[PW6B95-D3(BJ)//ωB97X-D3(BJ)] pre-reaction complex of the gas-phase oxidative addition Co(CO)2(NO) + HI → CoHI(CO)2(NO), singlet state (remark: not checked against measurements; spin-contaminated): H_rel (298 K, separated reactants as zero) = -45.4 kJ mol⁻¹
[PW6B95-D3(BJ)//ωB97X-D3(BJ)] the reactant complex of the gas-phase oxidative addition Ru(chd)(CO)2 + Si2H6 → Ru(SiH3)2(chd)(CO)2, singlet; chd: 1,3-cyclohexadiene (remark: not checked against measurements): H_rel (298 K, separated reactants as zero) = -108.4 kJ mol⁻¹
[PW6B95-D3(BJ)//ωB97X-D3(BJ)] prereactive complex in the gas-phase abstraction reaction of RhCl3 with CH3 forming RhCl2 and CH3Cl, spin multiplicity 2 (remark: not checked against measurements; a ground state's spin is unsure): H_rel (298 K, separated reactants as zero) = -213.9 kJ mol⁻¹
[PW6B95-D3(BJ)//ωB97X-D3(BJ)] reactant complex of the gas-phase abstraction Ir(EtCp)(cod) + H → Ir(cyclo[CH2CH2CHCHCH2CHCHCH])(EtCp) + H2, doublet; cod: 1,5-cyclooctadiene (remark: not checked against measurements): H_rel (298 K, separated reactants as zero) = -0.7 kJ mol⁻¹
[r2SCAN-D4//ωB97X-D3(BJ)] reactant-side complex (gas-phase ligand exchange, TaF5 + SiH2I2 → TaF4I + SiH2FI), singlet state (remark: not checked against measurements): H_rel (298 K, separated reactants as zero) = -24.3 kJ mol⁻¹
[PW6B95-D3(BJ)//ωB97X-D3(BJ)] the reactant complex of the gas-phase insertion InF3 + SiCl2 → In(SiCl2F)F2, singlet (remark: not checked against measurements): H_rel (298 K, separated reactants as zero) = -160.3 kJ mol⁻¹
[PW6B95-D3(BJ)//ωB97X-D3(BJ)] complex of MoH(O)2Cl with AlH2Cl formed when MoO2Cl2 and AlH3 exchange ligands in the gas phase, singlet state (remark: not checked against measurements): H_rel (298 K, separated reactants as zero) = -146.9 kJ mol⁻¹
[ωB97M-V//ωB97X-D3(BJ)] complex of Ta(CH3)Br4 with Al(CH3)2Br formed when TaBr5 and Al(CH3)3 exchange ligands in the gas phase, singlet state (remark: not checked against measurements): H_rel (298 K, separated reactants as zero) = -122.4 kJ mol⁻¹
[PBE0-D3(BJ)//ωB97X-D3(BJ)] reactant complex of the gas-phase oxidative addition Mo(CH2CHCH2)Cp(CO) + SiH4 → MoH(CH2CHCH2)(SiH3)Cp(CO), singlet state (remark: not checked against measurements): H_rel (298 K, separated reactants as zero) = -5.6 kJ mol⁻¹
[r2SCAN-D4//ωB97X-D3(BJ) (ωB97X-V for some structures)] complex of WH(O)F3 with AlH2F formed when WOF4 and AlH3 exchange ligands in the gas phase, singlet state (remark: not checked against measurements): H_rel (298 K, separated reactants as zero) = -156.1 kJ mol⁻¹
[PBE0-D3(BJ)//ωB97X-D3(BJ) (ωB97X-V for some structures)] the product complex of the gas-phase ligand exchange WOF4 + AlH(CH3)2 → WH(O)F3 + Al(CH3)2F, singlet (remark: not checked against measurements): H_rel (298 K, separated reactants as zero) = -165.4 kJ mol⁻¹
[PW6B95-D3(BJ)//ωB97X-D3(BJ)] the reactant complex of the gas-phase addition MoOCl4 + N2H4 → Mo(NH2NH)(OH)Cl4, singlet (remark: not checked against measurements): H_rel (298 K, separated reactants as zero) = -87.9 kJ mol⁻¹
[PW6B95-D3(BJ)//ωB97X-D3(BJ)] complex of MoO2(C2H5)F with Al(C2H5)2F formed when MoO2F2 and Al(C2H5)3 exchange ligands in the gas phase, singlet state (remark: not checked against measurements): H_rel (298 K, separated reactants as zero) = -213.0 kJ mol⁻¹
[PBE0-D3(BJ)//ωB97X-D3(BJ)] reactant complex of the gas-phase ligand exchange Ru(C2H5)Cp(CO)2 + Al(CH3)3 → Ru(CH3)Cp(CO)2 + Al(C2H5)(CH3)2, singlet state (remark: not checked against measurements): H_rel (298 K, separated reactants as zero) = -18.2 kJ mol⁻¹
[PBE0-D3(BJ)//ωB97X-D3(BJ)] pre-reaction complex of the gas-phase oxidative addition RhCl(PF3) + H2 → RhH2Cl(PF3), spin multiplicity 3 (remark: not checked against measurements): H_rel (298 K, separated reactants as zero) = -16.8 kJ mol⁻¹
[r2SCAN-D4//ωB97X-D3(BJ)] the reactant complex of the gas-phase reaction Ru(C2H5)Cp(CO) + SiF(OH)(OSiH3)2 → RuH(OSiF(OSiH3)2)(C2H5)Cp(CO), singlet; second reactant: a molecular model of a silanol beside a fluoride; surface modeled: silica (remark: not checked against measurements): H_rel (298 K, separated reactants as zero) = -43.2 kJ mol⁻¹
[PBE0-D3(BJ)//ωB97X-D3(BJ)] product complex of the gas-phase reaction Si(CH3)3(NHSi(CH3)3) + Si(OH)(OSiH3)3 → Si(CH3)3(OSi(OSiH3)3) + Si(CH3)3(NH2), singlet; second reactant: a molecular model of a lone silanol; surface modeled: silica (remark: not checked against measurements): H_rel (298 K, separated reactants as zero) = -90.5 kJ mol⁻¹
[ωB97M-V//ωB97X-D3(BJ)] reactant-side complex (gas-phase ligand exchange, AlF3 + SiCl4 → AlClF2 + SiCl3F), singlet state (remark: not checked against measurements): H_rel (298 K, separated reactants as zero) = -40.6 kJ mol⁻¹
[PW6B95-D3(BJ)//ωB97X-D3(BJ)] reactant complex of the gas-phase ligand exchange Al(CH3CH(CH3)O)(CH3)2 + Zn(C2H5)2 → Al(C2H5)(CH3)2 + Zn(CH3CH(CH3)O)(C2H5), singlet state (remark: not checked against measurements): H_rel (298 K, separated reactants as zero) = -54.4 kJ mol⁻¹
[r2SCAN-D4//ωB97X-D3(BJ)] complex of BCl(CH3)2 with Al(CH3)Cl2 formed when B(CH3)3 and AlCl3 exchange ligands in the gas phase, singlet state (remark: not checked against measurements): H_rel (298 K, separated reactants as zero) = -2.5 kJ mol⁻¹
[ωB97M-V//ωB97X-D3(BJ)] pre-reaction complex of the gas-phase reaction CH3CH2OH + Si(OCH3)(OSiH3)3 → Si(OH)(OSiH3)3 + CH3CH2OCH3, singlet; second reactant: a molecular model of a methoxy group; surface modeled: silica (remark: not checked against measurements): H_rel (298 K, separated reactants as zero) = -32.3 kJ mol⁻¹
[PBE0-D3(BJ)//ωB97X-D3(BJ)] reactant complex of the gas-phase reaction Hf(CH3O)(MeCp)2(CH3) + cyclo[OSiH2OSiH2] → Hf(OSiH2OSiH2OCH3)(MeCp)2(CH3), singlet; second reactant: a molecular model of a siloxane ring of two Si; surface modeled: silica (remark: not checked against measurements): H_rel (298 K, separated reactants as zero) = -40.7 kJ mol⁻¹
[PBE0-D3(BJ)//ωB97X-D3(BJ)] reactant complex (RC) for the ligand-exchange reaction AlF3 + SiH3N(CH3)2 → Al(N(CH3)2)F2 + SiH3F in the gas phase, singlet state (remark: not checked against measurements): H_rel (298 K, separated reactants as zero) = -162.9 kJ mol⁻¹
[ωB97M-V//ωB97X-D3(BJ)] reactant complex of the gas-phase reaction Hf(N(CH3)2)3Cp + Si(OH)(NH2)3 → Hf(OSi(NH2)3)(N(CH3)2)3 + CpH, singlet; second reactant: a molecular model of a silanol on nitride; surface modeled: silicon nitride (remark: not checked against measurements): H_rel (298 K, separated reactants as zero) = -39.3 kJ mol⁻¹
[ωB97M-V//ωB97X-D3(BJ)] reactant complex of the gas-phase reaction Hf(CH3O)3Cp + Si(OH)(NH2)3 → Hf(OSi(NH2)3)(CH3O)3 + CpH, singlet; second reactant: a molecular model of a silanol on nitride; surface modeled: silicon nitride (remark: not checked against measurements): H_rel (298 K, separated reactants as zero) = -69.3 kJ mol⁻¹
[PBE0-D3(BJ)//ωB97X-D3(BJ)] the reactant complex of the gas-phase protolysis TaCl5 + HCOOH → Ta(HCOO)Cl4 + HCl, singlet (remark: not checked against measurements): H_rel (298 K, separated reactants as zero) = -82.1 kJ mol⁻¹
[PW6B95-D3(BJ)//ωB97X-D3(BJ)] product complex of the gas-phase ligand exchange Ni(acac)2 + AlH3 → NiH(acac) + AlH2(acac), triplet; acac: acetylacetonate (remark: not checked against measurements; a ground state's spin is unsure): H_rel (298 K, separated reactants as zero) = -180.8 kJ mol⁻¹
[r2SCAN-D4//ωB97X-D3(BJ)] reactant complex of the gas-phase ligand exchange Si(CH3)3(N(CH3)2) + Al(CH3)3 → Si(CH3)4 + Al(N(CH3)2)(CH3)2, singlet state (remark: not checked against measurements): H_rel (298 K, separated reactants as zero) = -99.1 kJ mol⁻¹
[PW6B95-D3(BJ)//ωB97X-D3(BJ)] reactant complex of the gas-phase reaction Mo(cyclo[CH2CHCHCHCHCHCH])(CO)2 + Si(OH)2(OSiH3)2 → MoH(cyclo[CH2CHCHCHCHCHCH])(OSi(OH)(OSiH3)2)(CO)2, singlet; second reactant: a molecular model of a geminal silanol; surface modeled: silica (remark: not checked against measurements): H_rel (298 K, separated reactants as zero) = -118.3 kJ mol⁻¹
[PW6B95-D3(BJ)//ωB97X-D3(BJ)] the reactant complex of the gas-phase reaction MoO2Br2 + Si(NH2)(OSiH3)3 → MoO(NHSi(OSiH3)3)(OH)Br2, singlet; second reactant: a molecular model of an amino group on oxide; surface modeled: silicon oxynitride (remark: not checked against measurements): H_rel (298 K, separated reactants as zero) = -88.8 kJ mol⁻¹
[PBE0-D3(BJ)//ωB97X-D3(BJ)] an intermediate of the gas-phase ligand exchange RhF6 + Al(CH3)3 → Rh(CH3)F5 + Al(CH3)2F, quartet, whose only reacting bonds are the old Rh-F and the new Al-F (remark: not checked against measurements): H_rel (298 K, separated reactants as zero) = -348.8 kJ mol⁻¹
[ωB97M-V//ωB97X-D3(BJ)] pre-reactive complex for the silylation reaction MoCl4 + SiH2Cl2 → Mo(SiHCl2)Cl3 + HCl in the gas phase, spin multiplicity 3 (remark: not checked against measurements): H_rel (298 K, separated reactants as zero) = -16.9 kJ mol⁻¹